Simulation summary

formula; space group; case; theory; result
PdPt6Ru; No. 123; Cu_Pd defect, site fraction 1/4; DFT-r2SCAN; mean density of states in a window of roughly ±0.4 eV centred on E_F 1.335 states/eV per atom
ClCsF; No. 139; (110) slab, 9.0 Å thick film; HISS; valence band maximum below the vacuum level 7.85 eV
PdRu3Si3Zr2; No. 38; -; r²SCAN+SOC; calculated energy band gap 0.00 eV
AgF6Ru; No. 148; V_Ru[0] defect, 32-site supercell; DFT-HSE06; "calculated largest E_g near the Fermi energy 0.585 eV; calculated occupied-unoccupied gap 0.000 eV; total spin magnetic moment of the cell 8 μ_B; largest on-site spin moment 2.201 μ_B"